| crystal | space group | method | bulk modulus [GPa] |
|---|---|---|---|
| LiZnN | R3m | PET-OMat-S (machine-learned potential) | 48 |
| NaAgS | P4/nmm | PET-OMAD-S (machine-learned potential) | 46 |
| LuCo₂BGe | I4mm, #107 | MACE-MPA-0 (machine-learned potential) | 119 |
| TaNb2C3 | P-6m2 | PBEsol | 295 |
| KTlSr₂Br₆ | R3, #146 | PBEsol | 19 |
| InB₃N₄ | P4̄3m, #215 | PET-OMat-S (machine-learned potential) | 254 |
| ordered AlAs₀.₅Sb₀.₅ | R3m, #160 | PBEsol | 61 |
| RhCuAl₂ | P6₃mc, #186 | MACE-MPA-0 (machine-learned potential) | 141 |
| MgMoO₄ | Cmcm, #63 | PBEsol | 62 |
| La₂Rh₄NiPtB₂ | I4/mmm, #139 | PBEsol | 181 |
| Rb4KH5 | R-3m | LDA | 16 |
| ordered HgS₀.₂Se₀.₈ | I4/mmm, #139 | HSE06 | 65 |